Formula & System & Method & Remark & Result \\
\hline
GaAs(110) surface with each top-layer Ga capped by one OH and each top-layer As by one H & band of the symmetric C-H stretch of CH3 bonded to Si (3 modes per cell) at the reacting site after the step O-H* + SiMe3(NMe2) → O-SiMe3* + HNMe2, slab model with a cell area of 1.4 nm² & r2SCAN+rVV10 & the product may have lower forms & intensity-weighted average harmonic wavenumber 2993 cm-1; Morse-corrected vibrational frequency 2865 cm-1; harmonic frequency ω of the deuterated analog (D for H) 2150 cm-1 \\
Mg_4 on hydroxylated α-Al2O3(0001) (15.3 bridging OH nm⁻²) & minimum-energy configuration found, non-reacted with the surface & HSE06+D3(BJ)//r2SCAN+rVV10 & the same calculation in r2SCAN+rVV10 missed its lab check; may include a change of the surface itself & cluster binding energy per atom vs. separated adatoms on the surface (positive = bound) 0.31 eV; Eb = (E_slab + n E_atom − E_cluster/slab)/n 0.89 eV; splitting energy into 2-atom + 2-atom adsorbed clusters 1.28 eV \\